At the optB88-vdW//rev-vdW-DF2 level, Br loss from CH3Br* to give CH3* and Br* on the N-terminated (10-11) facet of epsilon-TaN (remark: not checked against measurements) shows a ΔrE for separately adsorbed species of -2.46 eV.
According to r2SCAN on r2SCAN+rVV10 geometries, the reaction Si-CH3 + HBr → Si-Br + CH4 of one molecule with one Si-CH3 bond in hydrogenated amorphous silicon carbon nitride (SiCN:H) with 39 at.% H (model composition Si36N22C28H54) (one site picked for a low-lying product, d(Si–C) = 1.87 Å, attacked Si bound to 2 N + 2 C, leaving C to 3 H + 1 Si, ∠Si–C–X = 110°, 111°, 113°) (remark: the same calculation in r2SCAN+rVV10 missed its lab check on reaction energies; the glass is a bond-switching model) has a reaction energy ΔE (from the isolated molecule and bare glass, byproduct released as gas, negative if favorable) of -1.33 eV.
According to ωB97M-V//ωB97X-D3(BJ), the dissociation of InH2F into InHF and H in the gas phase (remark: not checked against measurements) has a BDE(0 K) of 2.96 eV.
According to LAK ΔSCF on r2SCAN geometries, an O atom (neighbours Ga at 1.84 Å (which has 4 O), Ga at 2.05 Å (5 O), Zn at 2.07 Å (5 O), In at 2.30 Å (4 O); 2.94 Å from the defect) at interstitial H (charge -1; as H on metal; nearest metals In at 1.7 Å, Ga at 2.9 Å, In at 3.0 Å, In at 3.4 Å and In at 3.4 Å) in a-In–Ga–Zn–O with cation ratio In:Ga:Zn = 3:1:2 (remark: not checked against measurements; a learned potential made the glass; usually not the lowest form at this charge; without the cell's charged background, about 0.2 eV higher per unit of positive charge) has an O 1s BE shift vs. mean O BE of the defect-free film of 0.15 eV.
According to r2SCAN with spin–orbit coupling + Boltzmann transport with a constant relaxation time, Ba (Fm-3m) (r2SCAN structure) (remark: the same calculation in r2SCAN missed its lab check on Hall coefficients for a constant mean free path; the lattice has imaginary phonons at 295 K in one or more functionals) has a 295 K ordinary Hall coeff. (low field, − for electrons, + for holes) of 42.9 ×10⁻¹⁰ m³/C.
At the r2SCAN+rVV10 level, one Mg atom on free-standing pristine monolayer 1T-ZrS2 (remark: not checked against measurements; may not be converged) shows a trans-sheet penetration energy barrier measured from the as-landed position of 3.71 eV.
According to HSE06+rVV10 on r2SCAN+rVV10 geometries, Ca adatom (single atom) on defect-free freestanding graphene (remark: not checked against measurements; assumes that the spin changes freely) has a trans-sheet penetration energy barrier measured from the as-landed position of 12.02 eV.
At the r2SCAN meta-GGA level, Ga on Al's site in α-Al2O3 (R-3c) (net spin 0 μB at charge 0 and 1 μB at charge -1) (remark: one charge is never the lowest (negative U); this method missed its lab check) shows an ε(0/1−) − Ev of 6.98 eV and an Ec − ε(0/1−) of 0.17 eV.
At the RPBE//rev-vdW-DF2 level, the reaction CH2NH* → CH2N* + H* on Si-terminated hexagonal MoSi2(10-11) shows an ETS − EIS, with the adsorbed reactant as initial state of 1.38 eV and an ETS relative to the gas-phase reactant of 0.05 eV.
At the r2SCAN+rVV10 level, a shorted PbZr0.5Ti0.5O3 FeCAP (P4mm phase, (001) orientation) with SrO-terminated SrRuO3(001) on both sides (17 cation planes thick, ending in (Zr,Ti)O2, ordered alloy, cubic perovskite SrRuO3 strained to fit the film, abrupt single-domain model, planes counted from the interface that the polarization points away from) (remark: not checked against measurements) shows a layer-projected DOS at the Fermi energy, cation layer 1 of 0.014 per eV per cation, a layer-projected DOS at the Fermi energy, cation layer 2 of 0.0017 per eV per cation, a layer-projected DOS at the Fermi energy, cation layer 3 of 0.00021 per eV per cation, a layer-projected DOS at the Fermi energy, cation layer 4 of 4.5e-05 per eV per cation, a layer-projected DOS at the Fermi energy, cation layer 5 of 5.7e-06 per eV per cation and a layer-projected DOS at the Fermi energy, cation layer 6 of 2e-06 per eV per cation.
At the transition-state theory on r2SCAN-D4//PBE0-D3(BJ) level, the gas-phase reaction Si3H8 + NH3 → SiH(SiH3)2(NH2) + H2 (remark: not checked against measurements; the barrier from the reactants' complex may be much higher) shows a log10 of the pseudo-first-order rate constant in s⁻¹ at 100 Pa of co-reactant and 200 °C of -13.5, a log10 of the pseudo-first-order rate constant in s⁻¹ at 100 Pa of co-reactant and 300 °C of -10.7 and a log10 of the pseudo-first-order rate constant in s⁻¹ at 100 Pa of co-reactant and 400 °C of -8.7.
According to ωB97M-V//ωB97X-D3(BJ), gaseous RhCl(CO)2 (name: dicarbonylchlororhodium) has a Rh 4d character of the added electron's orbital in the geometry-optimised anion of 45 %, a C 2p character of the added electron's orbital in the geometry-optimised anion of 17 %, a C 2s character of the added electron's orbital in the geometry-optimised anion of 16 %, a Cl 3p character of the added electron's orbital in the geometry-optimised anion of 8 %, an O 2p character of the added electron's orbital in the geometry-optimised anion of 7 % and a fraction of the excess-electron orbital not spanned by the occupied free-atom shells at the anion equilibrium geometry of 7 %.
At the LC-ωPBE-D3(BJ)/SMD//B3LYP-D4 level, the aqueous cleavage of the Ge-Cl bond of Ge(OH)3-Cl by H3PO4 (3 further explicit waters, etchant at 1 mol/L, associative path) (remark: this method missed its lab check) shows a Gibbs free energy change from the separated reactants to the product complex at 25 °C of 15.3 kJ mol⁻¹.
According to transition-state theory with Eckart tunneling on r2SCAN-D4//ωB97X-D3(BJ), the ligand-exchange pathway from SiHCl3 + Al(C2H5)3 to SiCl3CH2CH3 + AlH(C2H5)2 in the gas phase (remark: not checked against measurements) has a log10 of the bimolecular rate constant in cm³/(molecule·s) at 100 °C (high-pressure limit) of -25.6, a log10 of the bimolecular rate constant in cm³/(molecule·s) at 200 °C (high-pressure limit) of -23.6, a log10 of the bimolecular rate constant in cm³/(molecule·s) at 300 °C (high-pressure limit) of -22.3 and a log10 of the bimolecular rate constant in cm³/(molecule·s) at 400 °C (high-pressure limit) of -21.3.
At the r2SCAN+rVV10 level, one NH3 molecule in Si28B24N54C8H10 model of amorphous SiBCN with 8 at.% hydrogen (at one cell's bottleneck, in a ring of 6 Si, 3 B, 2 C and 7 N atoms, centred 1.44 Å from the nearest atom of the undisturbed glass, closest contact N to H 1.99 Å) (remark: not checked against measurements; the glass is a bond-switching model; for the intact gas, which may also react with the glass) shows a permeation barrier (highest point on the lowest-barrier path through the glass, relative to the free gas) of 0.60 eV and a zero-point energy (ZPE) correction to the energy barrier for permeation of 0.11 eV.
According to CCSD(T)//ωB97X-D3(BJ), the electron-induced dipolar dissociation of gaseous AlH2(SiH3) into H⁻ and AlH(SiH3)⁺ (remark: not checked against measurements) has a 0 K thermochemical limit for the reaction of 9.40 eV.
According to transition-state theory on optB88-vdW//r2SCAN+rVV10, the reaction O-H* + Hf(MeCp)2Me(OMe) → O-Hf(MeCp)2Me* + MeOH (Hf(MeCp)2Me(OMe) = methoxo(methyl)bis(methylcyclopentadienyl)hafnium) at a full inhibitor layer of butylphosphonic acid (bound by BuPO3H2 + OH* → PC4H10O3* + H2O; 3.4 per nm²), less one molecule per cell, on amorphous SiO2 with 4.1 OH/nm² (10 Pa gas pressure, 1.45 nm² cell) (remark: not checked against measurements; a spectator ligand has slipped on or left its metal; from a constrained structure, not a true saddle; one patch of a glass that a learned potential made; the separated products may be too high; the slab has a lower form; with estimated vibrations) has a log10 of the net rate per site in s⁻¹ at 150 °C, ignoring competing reactions of -7.9, a log10 of the net rate per site in s⁻¹ at 250 °C, ignoring competing reactions of -7.2 and a log10 of the net rate per site in s⁻¹ at 350 °C, ignoring competing reactions of -6.8.
At the B2GP-PLYP-D3(BJ)//ωB97X-D3(BJ) level, the gas-phase dissociation InMe2(OiPr) → InMe2 + OiPr (remark: not checked against measurements) shows a BDE(0 K) of 3.51 eV.
According to DFT-LDA, polar orthorhombic (Pca21) Hf0.5Zr0.5O2 with Y on 6.25% of the cation sites, compensating vacancies on 1.56% of the O sites and uncompensated vacancies on 1.56% of the O sites (stress-free, one quasi-random Hf15Zr15Y2O62 cell, uniform polarization reversal with the polar and spacer layers swapping roles) (remark: not checked against measurements; an electronic state is unsure) has a ferroelectric switching barrier of 39.5 meV per formula unit, an energy of the switched state relative to the initial state, with the dopant sites unchanged of 15.5 meV per formula unit and a ferroelectric polarization Ps along c, half of the total reversal 2P_s of 48.3 μC/cm².
According to r2SCAN meta-GGA, an O atom (bonded to 1 Ga and 3 Zn; 2.75 Å from the defect) at an O vacancy holding two H (charge +2; as one H on metal and a hydroxyl; the missing O was bonded to 2 In and 1 Zn; nearest metals In at 2.1 Å, In at 2.1 Å, Zn at 2.6 Å, Zn at 3.6 Å and Zn at 3.6 Å) in reduced-density amorphous InGaZnO4 (ρ = 5.53 g cm⁻³) (remark: not checked against measurements; a learned potential made the glass; without the cell's charged background, about 0.2 eV higher per unit of positive charge; with the core hole its sign may differ) has an O 1s binding energy shift without final-state effects, relative to the O average in the defect-free film of 0.13 eV and an initial-state O 1s core-level shift (CLS) from the same atom's binding energy in the pristine structure of 0.17 eV.
According to r2SCAN meta-GGA, an In atom (bonded to 5 O and 1 H; to 6 O without the defect; 1.86 Å from the defect) at interstitial H (charge -1; as H on metal; nearest metals In at 1.8 Å, In at 1.9 Å, In at 3.2 Å, In at 3.3 Å and In at 3.4 Å) in In2O3 (amorphous) (remark: not checked against measurements; a learned potential made the glass; usually not the lowest form at this charge; includes a lasting rearrangement of the glass; without the cell's charged background, about 0.2 eV higher per unit of positive charge; with the core hole its sign may differ) has an In 1s binding energy shift without final-state effects, relative to the In average in the defect-free film of -0.17 eV and an initial-state In 1s core-level shift (CLS) from the same atom's binding energy in the pristine structure of -0.23 eV.
At the ωB97X-D3(BJ) level, gaseous Ca(OH)2⁺ (doublet, cation of: dihydroxocalcium) shows a Ca–O interatomic distance (central atom to ligand) of 2.053 Å and an O–Ca–O angle of 66 deg.
According to rev-vdW-DF2, an adlayer of SiCl on Si-terminated NbSi2(10-12) (1.53 nm² cell) (remark: not checked against measurements; the surface itself rearranges) has an adlayer formation energy per adsorbate at 5.2 nm⁻², from SiH4(g), HCl(g) and H2(g) of -1.60 eV, an adlayer formation energy per adsorbate at 6.5 nm⁻², from SiH4(g), HCl(g) and H2(g) of -1.46 eV and an adlayer formation energy per adsorbate at 10.4 nm⁻², from SiH4(g), HCl(g) and H2(g) of -1.08 eV.
At the PW6B95-D3(BJ)//ωB97X-D3(BJ) level, the gas-phase oxidative addition Ir(hfac)(CO) + SiH4 → IrH(SiH3)(hfac)(CO) (hfac: hexafluoroacetylacetonate) (remark: the same calculation in ωB97M-V missed its lab check on transition metals' reaction enthalpies) shows a molar reaction enthalpy ΔrH at T = 298 K of -242.1 kJ mol⁻¹.